Simulation summary

At the optB88-vdW//rev-vdW-DF2 level, the CH₂CC(O)CCHCHC + O → CHCC(O)CCHCHC + OH reaction with all species adsorbed on Ir(111) (remark: the same calculation in rev-vdW-DF2 missed its lab check; close to its periodic image, so may depend on the cell's size; a much lower path may exist) shows an activation barrier from the separately adsorbed reactants of 1.34 eV.
According to RPBE//rev-vdW-DF2, the CH₃C(C)CHC(CH₃)CH₂O + O → CH₃C(C)CHC(CH₃)CHO + OH reaction with all species adsorbed on Ru(101̄1) has an activation barrier from the separately adsorbed reactants of 1.44 eV.
At the optB88-vdW//rev-vdW-DF2 level, the bimolecular surface reaction of MoF₅ and AlH₂ adsorbates to MoF₄ and AlH₂F adsorbates on the (110) face of molybdenum (remark: the same calculation in rev-vdW-DF2 missed its lab check) shows an activation barrier from the separately adsorbed reactants of 0.25 eV.
At the r2SCAN+rVV10//rev-vdW-DF2 level, the elementary step cyclo[CCCH₂CH₂CHCHCH₂CH]* + O* -> cyclo[CCCH₂CHCHCHCH₂CH]* + OH* on the Rh(211) surface (remark: the same calculation in rev-vdW-DF2 missed its lab check; the slab's lower magnetic state isn't used) shows an activation barrier from the separately adsorbed reactants of 1.51 eV.
According to optB88-vdW//rev-vdW-DF2, the elementary step cyclo[CH(O)CH₂CH₂CHCHCH₂CH₂CH]* + O* -> cyclo[C(O)CH₂CH₂CHCHCH₂CH₂CH]* + OH* on the Cu(111) surface (remark: the same calculation in rev-vdW-DF2 missed its lab check) has an activation barrier from the separately adsorbed reactants of 0.93 eV.
According to r2SCAN+rVV10//rev-vdW-DF2, the step in which adsorbed RhCl(PF₃)₂ and adsorbed AlI₃ react to give adsorbed Rh(PF₃)₂ and adsorbed AlClI₃ on Al/Rh-terminated RhAl(110) (remark: the same calculation in rev-vdW-DF2 missed its lab check; only an estimate, as no saddle converged; further bonds break past the saddle) has an activation barrier from the separately adsorbed reactants of 0.33 eV.
At the rev-vdW-DF2 level, the step in which adsorbed Al(CH₃)₂Cl and adsorbed IrCl(CO)₃ react to give adsorbed Al(CH₃)₂Cl₂ and adsorbed Ir(CO)₃ on Al/Ir-terminated IrAl(110) (remark: this method missed its lab check; only an estimate, as no saddle converged; further bonds break past the saddle) shows an activation barrier from the separately adsorbed reactants of 1.37 eV.
At the rev-vdW-DF2 level, the elementary step cyclo[CCHCH(O)CH₂CH₂CH]* + O* -> cyclo[CCCH₂CH₂CH(O)CH]* + OH* on the W(110) surface (remark: this method missed its lab check) shows an activation barrier from the separately adsorbed reactants of 1.11 eV.